r2SCAN meta-GGA run on InGaZnO4 (P2/m), W on Ga's site, with its cations ordered, net spin 0 μB at charge +3 and 1 μB at charge +2 (remark: this method missed its lab check) finished: transition level above valence band (+3/+2) = 1.46 eV, transition level below conduction band (+3/+2) = 0.34 eV
RPBE-D3//r2SCAN+rVV10 run on SiH2Cl2 on mono-Cl-terminated Ge(100)-(2×1), both dimer atoms carrying one Cl each, coverage 0.78 per nm², intact (remark: not checked against measurements) finished: adsorption energy (negative if bound) = -0.22 eV
r2SCAN on HSE06 geometries run on monoclinic HfO2, substitutional aluminum impurity at the hafnium site adjacent to a substitutional nitrogen impurity at the oxygen site (AlHf–NO), charge +1, spin 1/2, on the O site with 3 Hf at a mean 2.08 Å, about C1 symmetry, nucleus: O with 1 Al at 1.87 Å and 2 Hf at 2.07 to 2.10 Å, 2.47 Å from the atom with the most spin (remark: this charge is never the stable one; in a test radical the isotropic part was over 25% off the all-electron value) finished: isotropic ¹⁷O hyperfine coupling a = -22.3 MHz, axial ¹⁷O hyperfine coupling b (A∥ = a + 2b) = -5.77 MHz
RPBE on rescaled r2SCAN geometries run on Si1 Ti1 (Pnma), free-standing [010] NW (diameter 0.45 nm), 4 atoms per repeat, as Ti2Si2, 300 K, current along the wire (remark: not checked against measurements; a lower magnetic state may have been missed) finished: ballistic conductance = 1.55 G₀, ballistic conductance per cross-sectional area = 0.726 ×10¹⁵ S/m², ratio to the bulk's ballistic conductance per area = 2.88, ratio to the bulk's conductivity (at the same constant relaxation time) = 4.53, share of the ballistic conductance in the majority spin channel = 36 %
r2SCAN+rVV10 run on rearranged hydroxyl-terminated (OH) hexagonal La2O3(0001) slab in which Cl atoms replace 5.0 OH groups per nm², 1.20 nm² cell (remark: a rebuilt layer, which a real surface needn't reach) finished: mean Bader charge before the modification (surface La bonded to 2 Cl of the added atoms) = 2.15 e, mean Bader charge after the modification (surface La bonded to 2 Cl of the added atoms) = 2.12 e, mean length of the intact back bonds to O before the modification (surface La bonded to 2 Cl of the added atoms) = 2.492 Å, mean length of the intact back bonds to O after the modification (surface La bonded to 2 Cl of the added atoms) = 2.547 Å
ωB97M-V//ωB97X-D3(BJ) run on gas-phase dissociative electron attachment e⁻ + RuMe(CO) → Ru(CO) + CH3⁻ (remark: not checked against measurements) finished: thermochemical threshold energy at 0 K = 2.23 eV
CCSD(T)//PBE0-D3(BJ) run on gas-phase reaction RuCp2 + H2O → RuCp(OH) + CpH (remark: not checked against measurements; the saddle lies below the separated products; the barrier from the reactants' complex may be much higher) finished: activation enthalpy at 298 K (one step, from separated reactants) = 223.5 kJ/mol
PBE0-D3(BJ) on r2SCAN+rVV10 geometries run on amorphous SiBCN with 8% H (modelled as Si28B24N54C8H10), reaction Si-N + HF → Si-F + H-N of one molecule with one Si-N bond, at one 1.86 Å bond picked for a low transition state, with the attacked Si bonded to 3 N and 1 C, and the leaving N to 3 Si at angles of 107° and 119° to the bond (remark: barely checked against measurements; the glass is a bond-switching model; this glass's gap and easiest reactions may be those of defects; probably about 0.2 eV too low, to judge by coupled cluster on molecules; the attacked bond doesn't fully break) finished: transition-state energy (relative to the free gas and the empty glass) = -0.61 eV, activation barrier (from the molecule's lowest state beside the bond) = 0.21 eV
optB88-vdW//rev-vdW-DF2 run on the reaction Ru(hfac)2(CO)2* → Ru(CF3C(O)CC(CF3)O)(hfac)(CO)2* + H* on Ru(0001), hfac: hexafluoroacetylacetonate (remark: this method puts whole depositions too far uphill) finished: reaction energy (each species adsorbed separately) = -0.73 eV
ωB97X-D3(BJ) run on gaseous Ta(vinyl)Cl4⁻, doublet, anion of: tetrachloro(vinyl)tantalum finished: lowest Hirshfeld spin population on one Cl atom = 0.01, highest Hirshfeld spin population on one Cl atom = 0.07
transition-state theory on rev-vdW-DF2//r2SCAN+rVV10 run on bare W(110) slab, reaction [S]* + HfCl4 → Cl* + [S]HfCl3* at a full inhibitor layer of 1,2-ethanedithiol (bound by ethanedithiol → C2H4* + 2 S* + H2; 2.0 per nm²), 1.48 nm² cell, gas at 10 Pa (remark: not checked against measurements; the product can fall back, so it assumes a further step that takes 1 s; with estimated vibrations) finished: log10 of the net rate per site in s⁻¹, ignoring competing reactions (150 °C) = -4.4, log10 of the net rate per site in s⁻¹, ignoring competing reactions (250 °C) = -6.3, log10 of the net rate per site in s⁻¹, ignoring competing reactions (350 °C) = -7.5
r2SCAN+rVV10 run on one Al atom on free-standing monolayer 1T-TiS2 with one S vacancy in the upper face (remark: this method missed its lab check; a site away from the opening is lower) finished: binding energy (at its deepest site, against the free atom, positive if bound) = 3.36 eV, energy relative to bulk Al (at its deepest site) = 0.37 eV, energy relative to an adatom on the pristine sheet (at its deepest site) = 0.16 eV
HSE06 hybrid DFT run on beta-Si3N4 (P6_3/m), substitutional bromine impurity at the nitrogen site (BrN), on the 2c site with 3 Si neighbours at a mean 1.73 Å, with the pure elements as reservoirs (remark: not checked against measurements) finished: formation energy with Fermi level in mid gap = 7.41 eV, most stable charge with Fermi level in mid gap = 1 e, formation energy with Fermi level at valence band top (charge +2) = 2.09 eV, formation energy with Fermi level at valence band top (charge +1) = 4.53 eV, formation energy with Fermi level at valence band top (charge 0) = 7.54 eV
r2SCAN meta-GGA run on C54-TiSi2(001)/C54-TiSi2(001) interface containing F at an areal density of 11.9 × 10¹⁴ atoms/cm², listed from the bottom up, close-packed rows parallel, with a the shortest axis and c the longest (remark: an idealized interface; a lower structure may exist) finished: net Bader charge per area of the F = -10.0 e/nm²
CCSD(T)//ωB97X-D3(BJ) run on gas-phase dissociative ionization e⁻ + Y(OMe) → Y + OCH3⁺ (rearranged) + 2 e⁻ (remark: not checked against measurements; an atom's spin-orbit lowering may be too small) finished: thermochemical threshold energy at 0 K = 12.46 eV
ωB97M-V//ωB97X-D3(BJ) run on reactant complex of the gas-phase reaction Al(CH3CH(CH3)O)(CH3)2 + SiF(OSiH3)3 → Al(CH3)2F + Si(OSiH3)3(OCH(CH3)2), singlet; second reactant: a molecular model of a fluoride; surface modeled: silica (remark: not checked against measurements) finished: enthalpy at 298 K relative to the separated reactants = -121.0 kJ/mol
r2SCAN meta-GGA run on wurtzite GaN with 4.17% Zn and 2.08% Nb on the cation sublattice, stress-free, one quasi-random Ga45Zn2NbN48 cell, single domain (remark: the same calculation in r2SCAN+rVV10 missed its lab check) finished: piezoelectric constant d33 = 2.7 pm/V, piezoelectric constant d31 = -1.4 pm/V, piezoelectric constant d15 = -2.9 pm/V, piezoelectric constant d33,f of a clamped film (along c) = 1.99 pm/V
PBE0-D3(BJ) on r2SCAN+rVV10 geometries run on a-SiO2 with a low mass density, one triplet O2 molecule, at one cell's bottleneck, in a ring of 9 Si and 9 O atoms, centred 2.63 Å from the nearest atom of the undisturbed glass, closest contact O to O 2.74 Å (remark: not checked against measurements; the glass is a bond-switching model; the search can miss sites where the gas takes an electron or reacts) finished: barrier to permeation (highest point of the easiest path through the glass, relative to the free gas) = -0.05 eV, barrier to diffusion (highest point of the easiest path through the glass, relative to the lowest site) = 0.15 eV
PBE0-D3(BJ)//ωB97X-D3(BJ) run on MnOCl⁻ formation by electron attachment to gas-phase MnO2Cl with loss of a neutral oxygen atom (remark: not checked against measurements; a ground state's spin is unsure) finished: thermochemical threshold energy at 0 K = 0.71 eV
r2SCAN on r2SCAN+rVV10 geometries run on borosilicate glass with an atomic ratio B:Si = 4:15 (modeled as Si30B8O72), reaction Si-O + HF → Si-F + H-O of one molecule with one Si-O bond, at one 1.63 Å bond picked for a low transition state, with the attacked Si bonded to 4 O, and the leaving O to 2 Si at an angle of 133° to the bond (remark: the same calculation in r2SCAN+rVV10 missed its lab check on reaction energies; the glass is a bond-switching model) finished: reaction energy (from the free gas and the empty glass, negative if favourable) = -0.05 eV
ωB97M-V//ωB97X-D3(BJ) run on gas-phase ion-pair formation e⁻ + Sn(tBu) → Sn⁻ + tBu⁺ + e⁻ (remark: not checked against measurements) finished: thermochemical threshold energy at 0 K = 7.26 eV
rev-vdW-DF2 run on HCN* on the Si-terminated hexagonal MoSi2(10-11) surface finished: zero-point energy change on adsorption = 0.11 eV, net Bader charge on the adsorbate = -2.16 e, work function change on adsorption (one adsorbate per 1.07 nm²) = -0.16 eV, highest harmonic wavenumber of the adsorbate = 3020 cm-1
HSE06 hybrid DFT run on anatase TiO2, chlorine interstitial (Cl_i), in the lowest form on its migration path (remark: a rival form or path lies close; not checked against measurements) finished: relaxation volume (charge +1, Fermi level at the valence band top) = 12.9 Å³, relaxation volume (charge +1, Fermi level at the conduction band bottom) = 12.7 Å³
HSE06 + Boltzmann transport with a constant mean free path run on Ca1 Li1 Si2 (Pnma), r2SCAN structure, axes b < a < c (remark: the same calculation in r2SCAN missed its lab check; so anisotropic that a polycrystal's value can lie far from the mean) finished: apparent carrier density from the size of the mean Hall coefficient at 295 K = 1.02 ×10²² cm⁻³, Hall mobility at 295 K per nm of mean free path = 2.19 cm²/(V s)
ωB97X-D3(BJ) run on gas-phase addition of NH3 to MoOCl4 to form Mo(NH2)(OH)Cl4 finished: Hirshfeld charge on the Mo in the first reactant = 0.82 e, H-N distance (reacting bond in the second reactant) = 1.01 Å, H-N Mayer bond order (reacting bond in the second reactant) = 1.00
HSE06 (relaxed in HSE06) run on a-InGaZnO (In:Ga:Zn = 3:1:1) with one O atom replaced by F, mean over sites (remark: a learned potential made the glass; not checked against measurements; some sites trap no further electrons; some of its traps are shallow in r2SCAN, and may ionise in a larger cell) finished: transition level below conduction band (+1/-1) = -1.02 eV
PBE0-D3(BJ)//ωB97X-D3(BJ) run on gas-phase dissociative electron attachment e⁻ + CrO2HEt → CrO2H⁻ + C2H5 (remark: not checked against measurements; the double hybrid and the other functionals disagree) finished: thermochemical threshold energy at 0 K = -0.87 eV
r2SCAN+rVV10 run on bare TiN(100), reaction Ru(EtCp)2 → C14H17Ru* + H* (by C-H scission, on the surface's metal atoms; Ru(EtCp)2 = bis(ethylcyclopentadienyl)ruthenium) at a full inhibitor layer of bis(dimethylamino)dimethylsilane (bound by SiMe2(NMe2)2 → SiC4H12N* + C2H6N*; 1.1 per nm²), 1.78 nm² cell (remark: not checked against measurements; from a constrained structure, not a true saddle) finished: transition-state energy (relative to the separated reactants) = 0.90 eV, activation barrier (from the adsorbed state) = 1.68 eV, shift of the transition-state energy by the inhibitor (inhibited less uninhibited surface, each at its best site) = 0.58 eV
r2SCAN+rVV10//rev-vdW-DF2 run on loss of hydrogen to the surface, cyclo[CCH2CHCHCHCHCHCH]* → cyclo[CCHCHCHCHCHCHCH]* + H*, on Al-terminated θ-CuAl2(001) (remark: the same calculation in rev-vdW-DF2 missed its lab check) finished: activation barrier from the adsorbed reactant = 1.18 eV
dielectric-dependent range-separated hybrid r2SCAN run on iodine adatom on free-standing monolayer hexagonal BN finished: most stable charge with Fermi level in mid gap = 0.00 e, highest stable charge = 1 e, lowest stable charge = -1 e
B2GP-PLYP-D3(BJ)//ωB97X-D3(BJ) run on SF2⁻ formation by electron attachment to gas-phase SOF2 with loss of a neutral oxygen atom (remark: not checked against measurements) finished: thermochemical threshold energy at 0 K = 3.87 eV
ωB97X-D3(BJ) run on gaseous Sc(OH)2⁻, singlet, anion of: dihydroxoscandium finished: zero-point energy = 0.633 eV, lowest harmonic wavenumber = 97 cm-1, highest harmonic wavenumber = 4029 cm-1